First-principles data

HSE06 ΔSCF on r²SCAN+rVV10 geometries run on OH-terminated amorphous SiO2 (4.1 OH nm⁻²), C atom (in C2H6NZr; bonded to 3 H and N; one of 2 alike) of the adsorbed product of the step O-H* + (O)2Zr(NMe2)2* → (O)3Zr(NMe2)* + HNMe2 (earlier: Zr(NMe2)4 binds at O-H and loses NMe2 as HNMe2, then the grafted group loses NMe2 as HNMe2 to another O-H), areal coverage of 0.69 per square nanometer (remark: not checked against measurements; one small patch, and a learned potential made the glass; the surface is metastable, as it has a lower form; the product may have lower forms) finished: C 1s chemical shift relative to C bonded to 3 H and N in gaseous tetrakis(dimethylamido)zirconium, averaged over 8 such atoms = 0.57 eV
r²SCAN ΔSCF on r²SCAN+rVV10 geometries run on bare θ-TaN(0001), ending in Ta, C atom (in C4H12NSi; bonded to 3 H and N; C-N 1.47 Å) of reacted SiMe2(NMe2)2 (split into C4H12NSi (on Ta) and C2H6N (on Ta)), areal coverage of 1.12 per square nanometer (remark: not checked against measurements; the surface is metastable, as it has a lower form; other products may be lower) finished: work-function-corrected C 1s BE shift (adsorbate-free surface Φ added) relative to C bonded to 3 H and N in gas-phase Me2Si(NMe2)2 = -0.30 eV, initial-state part of the C 1s shift (relative to C bonded to 3 H and N in gaseous SiMe2(NMe2)2, after adding the adsorbate-free surface's work function) = 2.03 eV, final-state (screening) part of the C 1s shift (relative to C bonded to 3 H and N in gaseous SiMe2(NMe2)2, after adding the adsorbate-free surface's work function) = -2.33 eV
PBEsol ΔSCF on r²SCAN+rVV10 geometries run on hydroxylated α-Al2O3(0001) (15.3 bridging OH/nm²), C atom (in a molecule with no bond to the surface; bonded to 3 H and Si; one of 2 alike) of intact adsorbed SiMe2(NMe2)2, areal coverage of 0.73 per square nanometer (remark: not checked against measurements) finished: ΔEb(C 1s) vs. C bound to 3 H and one Si in gaseous (CH3)2Si[N(CH3)2]2 = -0.68 eV
RPBE ΔSCF on r²SCAN+rVV10 geometries run on O-covered Mo(110) (0.50 ML, threefold sites, 2×1), C atom (in C4H9O; bonded to O and 3 C) of reacted Hf(OtBu)4 (split into C12H27HfO3 (on O) and C4H9O (on Mo)), areal coverage of 0.55 per square nanometer (remark: not checked against measurements; other products may be lower) finished: core-level C 1s binding-energy shift (relative to C bonded to O and 3 C in gaseous Hf(OtBu)4, after adding the adsorbate-free surface's work function) = -0.73 eV
r²SCAN ΔSCF on r²SCAN+rVV10 geometries run on bare β-Si3N4(0001), C atom (bonded to 2 H, N and C; C-N 1.50 Å, C-C 1.52 Å) of intact adsorbed Hf(NEtMe)4, coverage 0.67 per nm² (remark: not checked against measurements; the surface is metastable, as it has a lower form; partly dissociated, with a bond stretched by over 18%) finished: C 1s binding energy shift relative to C bonded to 2 H, N and C in gas-phase Hf(NEtMe)4 = -0.20 eV, initial-state C 1s binding-energy shift with respect to C bonded to 2 H, N and C in the gas-phase Hf(NEtMe)4 molecule = 0.95 eV, final-state (screening) contribution to the C 1s core-level shift relative to C bonded to 2 H, N and C in gaseous Hf(NEtMe)4 = -1.15 eV
r²SCAN ΔSCF on r²SCAN+rVV10 geometries run on Ru(0001) slab with an ordered (2×2) overlayer of O adatoms in threefold hcp positions (¼ monolayer), C atom (bonded to H and 2 C, and to Ru of the surface; one of 2 alike) of intact adsorbed NiCp2, areal coverage of 0.99 per square nanometer (remark: not checked against measurements; partly dissociated, with a bond stretched by over 18%) finished: XPS chemical shift of C 1s vs. C bonded to 4 H in CH4(g) (adsorbate-free surface work function added) = -2.32 eV, carbon 1s chemical shift (initial-state part, relative to carbon bonded to 4 H in CH4 vapour, after adding the work function of the surface without adsorbates) = 1.73 eV, final-state (FS) term of the C 1s CLS (ref. C bound to 4 H in CH4 gas, adsorbate-free surface WF added) = -4.05 eV
r²SCAN ΔSCF on r²SCAN+rVV10 geometries run on hydroxylated h-La2O3(0001) with 10.0 OH nm⁻², C atom (bonded to H, O and 2 C) of intact adsorbed iPrOH, areal coverage of 0.83 per square nanometer (remark: not checked against measurements; one of several forms of this termination; the surface is metastable, as it has a lower form; a little less sure, as it converged slowly) finished: ΔEB(C 1s) relative to C(H, O, 2 C) in gaseous iPrOH = -1.44 eV, final-state (screening) part of the C 1s shift (relative to C bonded to H, O and 2 C in gaseous iPrOH) = -1.27 eV
HSE06 ΔSCF on r²SCAN+rVV10 geometries run on bare 4H-SiC(11-20), C atom (in C2H3O2; bonded to 3 H and C) of reacted acetic acid (split into C2H3O2 (on C and Si) and H (on C)), coverage 0.93 per nm² (remark: not checked against measurements; other products may be lower) finished: C 1s XPS chemical shift referenced to the C atom bonded to C and 3 H in the free AcOH molecule = -1.83 eV
r²SCAN ΔSCF run on monoclinic HfO2 (P21/c), C on O's site next to Sc on Hf's site, charge +3, on the O site with 3 Hf at 2.04 to 2.14 Å, atom: C with 2 O at 1.33 to 1.36 Å, 2 Hf at 2.34 to 2.62 Å and 1 Sc at 2.39 Å, part of the defect (remark: such values missed their lab check; less sure, as charge may have moved towards the hole) finished: C 1s core-level binding energy shift relative to interstitial C in charge state +4 = -3.14 eV, final-state relaxation contribution to the C 1s BE shift (reference: C interstitial at charge +4) = -0.54 eV
r²SCAN ΔSCF on r²SCAN+rVV10 geometries run on clean Ir(111) surface, C atom (bonded to H and 2 C, and to Ir of the surface; C-C 1.45 to 1.50 Å, C-surface Ir 2.18 Å) of intact adsorbed Ir(acac)3, areal coverage of 0.63 per square nanometer (remark: not checked against measurements) finished: core-level C 1s binding-energy shift (relative to C bonded to H and 2 C in gaseous Ir(acac)3, after adding the adsorbate-free surface's work function) = 0.08 eV, initial-state part of the C 1s shift (relative to C bonded to H and 2 C in gaseous Ir(acac)3, after adding the adsorbate-free surface's work function) = 2.47 eV, final-state (screening) part of the C 1s shift (relative to C bonded to H and 2 C in gaseous Ir(acac)3, after adding the adsorbate-free surface's work function) = -2.39 eV
HSE06 ΔSCF run on 4H-SiC(11-20)/SiO2 interface structure, C atom (bonded to 1 O at 1.46 Å and 3 Si at 1.82 to 1.93 Å; 2.6 Å from the defect's centre; 0.8 Å into the 4H-SiC from the interface) at N on C's site with added H (charge +2; 0.5 Å into the 4H-SiC from the interface) in a stack (remark: atoms' shifts narrowly missed their lab check; one small model of the interface) finished: C 1s core-level shift relative to the same atom in the defect-free structure = 1.44 eV
HSE06 ΔSCF on r²SCAN+rVV10 geometries run on (100)-oriented Si0.5Ge0.5 in the 2×1 dimer reconstruction with one chemisorbed Cl at every dimer atom, C atom (in CH3; bonded to 3 H, and to Ge of the surface) of reacted GaMe3 (split into C2H6ClGa (with Cl from the slab, on Cl) and CH3 (on Ge)), areal coverage of 0.82 per square nanometer (remark: not checked against measurements; one random arrangement of the alloy; other products may be lower) finished: ΔEB(C 1s) relative to gas-phase TMGa (C bound to 3 H and Ga) = -0.15 eV
PBEsol ΔSCF on r²SCAN+rVV10 geometries run on clean W(110) surface, C atom (bonded to 3 C and Ru) of intact adsorbed (2,4-dimethylpentadienyl)(ethylcyclopentadienyl)ruthenium, areal coverage of 0.88 per square nanometer (remark: not checked against measurements; partly dissociated, with a bond stretched by over 18%; a charge-transfer final state, so the main line may lie higher) finished: core-level C 1s binding-energy shift (relative to C bonded to 3 C and Ru in gaseous Ru(EtCp)(dmpd), 1.42, 1.43, 1.50 and 2.23 Å from its heavy neighbours, after adding the adsorbate-free surface's work function) = -0.44 eV
r²SCAN ΔSCF on r²SCAN+rVV10 geometries run on bare CoSi2(111), ending in a Si-Co-Si trilayer, C atom (in CH3; bonded to 3 H, and to Si and Co of the surface) of reacted InMe3 (split into CH3In (on Co and Si), CH3 (on Co and Si) and CH3 (on Si)), coverage 0.91 per nm² (remark: not checked against measurements; other products may be lower) finished: ΔBE(C 1s) vs. C bonded to 3 H and In in InMe3(g) (adsorbate-free surface work function added) = -0.19 eV, initial-state part of the C 1s shift (relative to C bonded to 3 H and In in gaseous InMe3, after adding the adsorbate-free surface's work function) = 2.27 eV, final-state (screening) part of the C 1s shift (relative to C bonded to 3 H and In in gaseous InMe3, after adding the adsorbate-free surface's work function) = -2.46 eV
PBEsol ΔSCF on r²SCAN+rVV10 geometries run on bare (100)-oriented silicon surface with asymmetric dimers in a primitive (2×2) pattern, C atom (bonded to 3 H and C; one of 4 alike) of intact adsorbed Hf(NEtMe)4, areal coverage of 0.42 per square nanometer (remark: not checked against measurements) finished: carbon 1s core-electron binding energy shift (ΔCEBE) from the C site with 3 H and one C as bonded neighbours in an isolated TEMAH molecule = 0.18 eV
HSE06 ΔSCF on r²SCAN+rVV10 geometries run on hydroxylated monoclinic ZrO2(-111) surface (4.5 bridging OH/nm²), C atom (in C7H12NZr; bonded to H, 2 C and Zr; one of 5 alike) of the adsorbed product of the step O-Zr(C5H5)(NMe2)2* → O-ZrH(C5H5)(NMe2)* + MeN=CH2 (earlier: ZrCp(NMe2)3 binds at O-H and loses NMe2 as HNMe2), areal coverage of 0.75 per square nanometer (remark: not checked against measurements; the product may have lower forms) finished: core-level C 1s binding-energy shift relative to C bonded to H, 2 C and Zr in gaseous ZrCp(NMe2)3 = -0.57 eV
PBEsol ΔSCF on r²SCAN+rVV10 geometries run on hydroxylated anatase TiO2(001), with 4.7 terminal OH per nm², C atom (bonded to H and 2 C; one of 4 alike) of intact adsorbed benzotriazole, coverage 0.78 per nm² (remark: not checked against measurements; the real surface's full reconstruction is left out) finished: core-level C 1s binding-energy shift (relative to C bonded to H and 2 C in gaseous benzotriazole, a mean over 4 such atoms) = -0.14 eV
HSE06 ΔSCF on r²SCAN+rVV10 geometries run on AlN(10-10) with coadsorbed NH2 and H, one on each first-layer Al and N atom, respectively, C atom (bonded to 3 H and Al; C-Al 1.97 Å) of intact adsorbed AlMe2Cl, areal coverage of 1.08 per square nanometer (remark: not checked against measurements) finished: C 1s core-electron binding energy shift (ΔCEBE) relative to C attached to 3 H and Al in an isolated (CH3)2AlCl molecule = -2.32 eV
r²SCAN ΔSCF on r²SCAN+rVV10 geometries run on bare bixbyite In2O3(111), C atom (bonded to H and 2 C; one of 3 alike) of intact adsorbed pyridine, coverage 0.56 per nm² (remark: not checked against measurements) finished: core-level C 1s binding-energy shift relative to C bonded to H and 2 C in gaseous pyridine, a mean over 3 such atoms = 0.02 eV, initial-state part of the C 1s shift (relative to C bonded to H and 2 C in gaseous pyridine, a mean over 3 such atoms) = 1.33 eV, final-state (screening) part of the C 1s shift (relative to C bonded to H and 2 C in gaseous pyridine, a mean over 3 such atoms) = -1.31 eV
PBEsol ΔSCF on r²SCAN+rVV10 geometries run on clean GaN(10-10), C atom (bonded to O and 2 C) of intact adsorbed acetylacetone (enol), areal coverage of 1.01 per square nanometer (remark: not checked against measurements; at best metastable, as a reacted form is lower; less sure, as electrons probably drifted into a level that the hole pulls down) finished: shift in carbon 1s binding energy from that of carbon bonded to O and 2 C in gaseous acetylacetone at heavy-atom distances of 1.25, 1.43 and 1.50 Å = -1.06 eV
PBEsol ΔSCF on r²SCAN+rVV10 geometries run on zinc-blende ZnS(110) at 1 ML H2S (one per top Zn), a third of it split into SH and H, C atom (in C2H6S; bonded to 3 H and C) of reacted EtSH (bonded to the surface, from which H2S came loose), areal coverage of 0.82 per square nanometer (remark: not checked against measurements; the surface is metastable, as it has a lower form; other products may be lower) finished: C 1s core-electron binding energy shift (ΔCEBE) from C bonded to 3 H and C in an isolated EtSH molecule = -0.88 eV
HSE06 ΔSCF on r²SCAN+rVV10 geometries run on hydroxylated (0001) surface of wurtzite ZnO with 5.6 bridging OH groups per nm², C atom (bonded to 3 H and C; C-C 1.50 Å) of intact adsorbed acetylacetone (enol), areal coverage of 0.92 per square nanometer (remark: not checked against measurements; the slab has an unscreened polarization field; at best metastable, as a reacted form is lower; a bond of the surface opens) finished: C 1s binding energy shift relative to C bonded to 3 H and C in gas-phase Hacac (1.50 Å from its heavy neighbor) = -2.45 eV
CCSD(T) with a fixed core hole on r²SCAN+rVV10 geometries run on gaseous (dimethylamino)silane (SiH3(NMe2)), C atom (bonded to 3 H and N; one of 2 alike), isolated-molecule calculation finished: carbon 1s core-electron binding energy shift (ΔCEBE) from C bonded to 4 H in gaseous CH4 = 0.74 eV
PBEsol ΔSCF on r²SCAN+rVV10 geometries run on clean (010) face of orthorhombic NiSi (Pnma, shortest axis b), C atom (bonded to 3 H and N; one of 2 alike) of intact adsorbed SiH3(NMe2), areal coverage of 0.89 per square nanometer (remark: not checked against measurements; the thin slab distorts; the surface is metastable, as it has a lower form) finished: core-level C 1s binding-energy shift (relative to C bonded to 3 H and N in gaseous SiH3(NMe2), after adding the adsorbate-free surface's work function) = -0.86 eV
PBEsol ΔSCF on r²SCAN geometries run on C (Fd-3m), Mg on C's site next to Sn on C's site, charge 0, atom: C with 3 C at 1.49 to 1.61 Å, 1 Mg at 1.85 Å and 1 Sn at 2.32 Å, 1.8 Å from the defect (remark: such values missed their lab check; one k-point can split like atoms by about 0.3 eV) finished: C 1s core-electron binding energy shift (ΔCEBE) relative to the pristine lattice = -1.71 eV
PBEsol ΔSCF on r²SCAN+rVV10 geometries run on clean Cu(111) surface, C atom (in C6H6N; bonded to H and 2 C; one of 4 alike) of the adsorbed product of the step aniline → NHPh* + H* (aniline dissociates at a bond to H), areal coverage of 1.14 per square nanometer (remark: not checked against measurements; the product may have lower forms) finished: core-level C 1s binding-energy shift (relative to C bonded to H and 2 C in gaseous aniline, C-C 1.39 to 1.40 Å, after adding the adsorbate-free surface's work function) = -0.84 eV
RPBE ΔSCF on r²SCAN+rVV10 geometries run on bare RuAl(110), C atom (in C14H17Ru; bonded to H, 2 C and Ru, and to Ru of the surface) of reacted Ru(EtCp)2 (split into C14H17Ru (on Al and Ru) and H (on Ru)), coverage 1.00 per nm² (remark: not checked against measurements; other products may be lower) finished: core-level C 1s binding-energy shift (relative to C bonded to H, 2 C and Ru in gaseous Ru(EtCp)2, the lower in binding energy of 2 such, after adding the adsorbate-free surface's work function) = -0.68 eV